Crystal	Case	Functional	Remark	Average length of the bonds undergoing the stretching vibration [Å]
bare silicon (001) surface with a 2×1 reconstruction	band of the antisymmetric C-H stretch of CH3 bonded to Si (2 modes per cell) at the reacting site after the step SiH3CH3(g) → SiH2CH3* + H* (at neighbouring atoms of two dimers in one row (bare Ge and bare Ge)), cell covering 2.4 square nanometres	PBEsol	the product may have lower forms	1.104
α-cristobalite SiO2(101) slab bearing 4.9 single silanols (≡Si-OH) per square nanometer of surface	band of the C-H stretch of CH bonded to two C and Ru (5 modes per cell) at the reacting site after the step O-H* + RuCp2 → O-Ru(C5H5)* + CpH, cell covering 1.6 square nanometres	rev-vdW-DF2	the product may have lower forms	1.090